hydroxylated monoclinic HfO2(-111), with 2.3 terminal OH and 2.3 bridging OH per nm², Cl atom (bonded to W, and to Hf of the surface; one of 3 alike) of intact adsorbed WCl6, coverage 0.76 per nm² | HSE06 ΔSCF on r²SCAN+rVV10 geometries (remark: its lab check passed, but had no case like this; at best metastable, as a reacted form is lower; a bond of the surface opens) | Cl 2p3/2 binding energy (referenced to the vacuum level of the adsorbate-free surface, calibrated to one measured line) 204.00 eV